Computed values

Crystal & Symmetry & Case & Method & Remark & Formation energy [eV/atom] \\
\hline
Ir$_2$Co$_3$Ag & P3m1 & - & optB88-vdW & - & 0.17 \\
BaRh$_3$Sn$_2$ & P6/mmm & - & SevenNet-0 (machine-learned potential) & - & -0.60 \\
Ru2RhNi2Ga5 & R-3m & - & DFT (r2SCAN) & - & -0.44 \\
La$_3$ZnN & P4/mmm & - & SCAN+rVV10 & - & -0.81 \\
Li$_2$AgAsI$_6$ & R$\bar{3}$ & - & DFT (PBEsol) & - & -0.79 \\
Eu$_4$MgIn$_3$ & R$\bar{3}$m & - & hybrid DFT (HSE06) & - & -0.41 \\
La$_6$Co$_2$Pd & P$\bar{3}$1m & P$\bar{3}$1m ordered phase, 33% dissimilar pairs & hybrid DFT (HSE06) & doubtful: it includes the strain energy of another functional's geometry & -0.09 \\
Fe$_2$PtNi$_3$ & P4/mmm & - & PET-OMat-S (machine-learned potential) & - & -0.06 \\
RuCo$_4$NiGa$_2$ & R$\bar{3}$m & - & DFT (PBEsol) & - & -0.06 \\
V5Al4 & I4/mmm & - & DFT (LDA) & doubtful: it includes the strain energy of another functional's geometry & -0.15 \\
Cr$_4$AgHgSe$_8$ & F$\bar{4}$3m & - & PET-OMat-S (machine-learned potential) & - & -0.45 \\
Ti$_5$AlC$_2$ & P$\bar{6}$m2 & - & DFT (PBEsol) & - & -0.63 \\
antiperovskite Co$_3$CuN & - & - & DFT (r2SCAN) & - & 0.03 \\
CrAs$_2$ & P6$_3$/mmc & - & PET-OMat-S (machine-learned potential) & - & -0.01 \\
Rh$_4$Zn$_3$P & I4/mmm & - & PET-MAD-S 1.6 (machine-learned potential) & - & -0.54 \\
Fe2Al & P-3m1 & - & hybrid DFT (HSE06) & - & -0.20 \\